Computed values

| Crystal | System | Method | Remark | Result |
|---|---|---|---|---|
| [Co(NH$_{3}$)(OH)(H$_{2}$O)$_{4}$]²⁺ in aqueous solution | octahedrally coordinated, singlet spin state | B3LYP-D4/C-PCM with 12 explicit outer waters | - | mean bond length from Co to ammonia 1.920 Å; mean bond length from Co to hydroxide 1.884 Å; mean bond length from Co to water 1.957 Å; number of hydrogen bonds donated to the outer waters 10; number of hydrogen bonds accepted from the outer waters 3 |
| [Co(NH$_{3}$)$_{6}$]²⁺ in aqueous solution | octahedral quartet, three unpaired electrons | B3LYP-D4/C-PCM with 12 explicit outer waters | a structure keeps a stray imaginary mode | mean bond length from Co to ammonia 2.203 Å; number of hydrogen bonds donated to the outer waters 6; number of hydrogen bonds accepted from the outer waters 0.00 |